Computed values

[PBEsol+SOC] Ba2RuInO6 [Fm-3m, No. 225], Cd dopant on an In site (Cd_In), 1 out of 4 (remark: not the ground state): total spin magnetic moment of the cell = 10.94 Bohr magnetons, highest spin moment of any atom = 1.855 Bohr magnetons, maximum absolute m_orb over all atomic sites = 0.101 Bohr magnetons
[vdW-DF2] GdTaO4 [P2/c], Ge substituting for Ta, 1 in 4: total spin magnetic moment of the cell = 27 Bohr magnetons, highest spin moment of any atom = 6.752 Bohr magnetons
[AM05] Ba3W2O9 [R-3c, No. 167], Sb dopant on a W site (Sb_W), 1 out of 4: total spin magnetic moment of the cell = 0.992 Bohr magnetons, highest spin moment of any atom = 0.111 Bohr magnetons
[optPBE-vdW] RaPdO2 [Cmcm, No. 63], neutral vacancy on the Pd sublattice (V_Pd), 32 atoms per supercell (remark: doubtful: the moment doesn't fit the electron count, so bands are partly filled on this k-mesh): total spin magnetic moment of the cell = 1.258 Bohr magnetons, highest spin moment of any atom = 0.248 Bohr magnetons